Computed values

With HSE06, we obtain for GeNb3Te6 [Pnma, #62] a max abs(m) in Nb atomic spheres of 0.29 μ_B.

With r2SCAN, we obtain for Au7Sb [C2/m, #12] a Vzz at the Sb nucleus of -6.31 ×10²¹ V/m², an asymmetry parameter η of the Sb EFG tensor of 0.88, a size of the Sb NMR quadrupolar coupling CQ of 82.8 MHz and a highest Sb NQR frequency of 22.3 MHz.

With r2SCAN+rVV10, we obtain for Rb2SnIBr5 [I4mm, #107] a ΔE(VB1–VB2) of 0.00 eV.

With r2SCAN, we obtain for MgPdAl3 [Pnma] a size of the Pd NMR quadrupolar coupling CQ of 60.8 MHz and a highest Pd NQR frequency of 16.4 MHz.

With r2SCAN+rVV10 shifted to the HSE06 gap, we obtain for C26H28N6O4S2 [P-1, #2] a long-wavelength index of refraction of 1.81, an ε_inf of 3.27, a 589 nm refractive index of 1.87, a static electronic birefringence of 0.327, a birefringence at a wavelength of 589 nm of 0.377 and an Abbe no. of 18.

With r2SCAN+rVV10 shifted to the HSE06 gap, we obtain for C8H5F2N3S [P2_1/c, #14] a refractive index n at 30° from [100] (λ = 589 nm) of 1.63, a refractive index at 589 nm at 23° to the c axis of 2.02 and a n (E ∥ b, λ = 589 nm) of 2.22.

Calculations on La4GeSbTe2 [P2/m, #10] with r2SCAN+rVV10 yield a ρλ figure of merit along the worst transport axis of 35.2 ×10⁻¹⁶ Ω m².

With r2SCAN+rVV10, we obtain for Al(NO3)(SeO4)·7H2O [P-1] a size of the Al NMR quadrupolar coupling CQ of 1.30 MHz, a highest Al NQR frequency of 0.357 MHz, a Vzz at the Se nucleus of 0.52 ×10²¹ V/m² and an asymmetry parameter η of the Se EFG tensor of 0.49.

Calculations on Pt3GaO8 [R-3m, #166] with r2SCAN+rVV10 yield a mean interband ε″ (800–2500 nm) of 3.0.

Calculations on Y2ScIr2 [C2/m, #12] with r2SCAN (remark: metallic, and in good metals electrons carry most of the heat) yield a ratio of bulk to shear moduli (K/G) of 3.60, a longitudinal wave speed cL of 3.97 km s⁻¹, a sound velocity vT (shear mode) of 1.79 km s⁻¹, an average acoustic velocity of 2.02 km s⁻¹, a ΘD of 215 K and a minimum lattice thermal conductivity κ_min of 0.54 W/(m K).

Calculations on Ba2Pd [Pnnm, #58] with r2SCAN yield a density ρ of 4.69 g/cm3.

Calculations on RuRh5Ga6 [Immm, #71] with r2SCAN yield a reflectance (λ = 450 nm) of 45 %, a reflectance (λ = 550 nm) of 50 %, a reflectance (λ = 633 nm) of 47 % and a reflectance (λ = 650 nm) of 47 %.